First-principles data

DFT-r2SCAN predicts that the (111) face of tantalum monocarbide (TaC) [Fm$\bar{3}$m, cubic] (step-cut slab, t = 15.5 Å, 2D cell parameters 6.31 Å, 6.31 Å and 60°) has a work function (the lower of its 2 distinct values) of 2.24 eV and a work function (the higher of its 2 distinct values) of 5.02 eV.

r2SCAN+rVV10 predicts that Mo(110) with In in a quarter of its top layer (remark: the added element's arrangement is assumed) has a work function of 4.65 eV.

optB88-vdW//rev-vdW-DF2 gives the (001) surface of MoSi2 [I4/mmm] (outer planes as cut: Mo/Si/Si/Mo at depths of 0.0/1.3/2.6/3.9 Å, axes: 3.2 × 3.2 × 7.9 Å) (remark: not checked against measurements) a work function of 4.19 eV. When MoSi2 (I4/mmm) is measured, the work function is 4.73 eV.

rev-vdW-DF2 gives the (111) face of CuAl intermetallic [C2/m, monoclinic] (outer planes as cut: Cu2/Al/Al/Cu at depths of 0.0/0.3/0.4/1.1 Å, axes: 12.1 × 4.1 × 6.9 Å) (remark: not checked against measurements) a work function of 4.62 eV.